Computed values

Within r2SCAN on r2SCAN+rVV10 geometries, an F atom (in CH2F; bonded to C) of reacted CH2F2 (split into CH2F (on Si) and F (on Si)) on pristine NiSi(010) in the Pnma setting with b as the smallest lattice parameter (surface coverage 0.89 nm⁻²) (remark: the thin slab distorts; the surface is metastable, as it has a lower form; other products may be lower) is found to have a Bader charge of F (ground state) of -0.67 e, a Bader charge of F (with the core hole, counting its charge) of 0.02 e and an adsorbate's gain of Bader electrons with the core hole (which overstates the charge transfer) of 0.42.
Within DFT-r2SCAN, the complex formed by a silicon atom occupying a hafnium lattice site and a fluorine atom occupying an oxygen lattice site (SiHf–FO) in baddeleyite-type HfO2 (charge +1, on the O site with 3 Hf at 2.04 to 2.14 Å, atom: F with 2 Hf at 2.12 to 2.22 Å, 3 O at 2.54 to 2.75 Å and 1 Si at 2.57 Å, part of the defect) is found to have a Bader charge of F (ground state) of -0.79 e.
Within r2SCAN on r2SCAN+rVV10 geometries, an F atom (in F5Mo; bonded to Mo; F-Mo 1.90 Å; one of 4 alike) of the adsorbed product of the step N-H* + MoF6 → N-MoF5* + HF on β-Si3N4(0001) slab terminated by 6.0 NH2 and 6.0 NH per square nanometer of surface (surface coverage 0.67 nm⁻²) (remark: the product may have lower forms) is found to have a Bader charge of F (ground state) of -0.65 e, a Bader charge of F (with the core hole, counting its charge) of 0.02 e, an adsorbate's gain of Bader electrons with the core hole (which overstates the charge transfer) of 0.25 and a range of the initial-state F 1s shifts over the like atoms (highest less lowest) of 0.28 eV.
Within r2SCAN on r2SCAN+rVV10 geometries, an F atom (bonded to Al and 2 Ru of the surface) of reacted NF3 (split into N (on Al and Ru) and 3 × F (on Al and Ru)) on RuAl(110) (clean surface) (surface coverage 1.00 nm⁻²) (remark: other products may be lower) is found to have a Bader charge of F (ground state) of -0.82 e, a Bader charge of F (with the core hole, counting its charge) of -0.10 e and an adsorbate's gain of Bader electrons with the core hole (which overstates the charge transfer) of 0.32.